Calculated properties

MACE-MPA-0 (machine-learned potential) predicts that a neutral Sb_P center in In2PSb (R3m, #160) (28-atom cell, from the pure elements) has a formation energy of 0.03 eV.
PET-OMat-S (machine-learned potential) gives a neutral V_Rh center in intermetallic IrRhAl4 (I4/mmm, #139) (24-atom cell, from the pure elements) a formation energy of 2.95 eV.
PET-MAD-S 1.6 (machine-learned potential) predicts that a neutral Pd vacancy (4-fold site) in Pd6GeSi2 (P31m) (27-atom cell, from the pure elements) has a formation energy of 1.32 eV.
revTPSS gives a neutral Ca_Sr center in SrCaSi (strontium calcium silicide) (Pnma, #62) (24-atom cell, from the pure elements) (remark: doubtful: it includes the strain energy of another functional's geometry) a formation energy of 0.05 eV.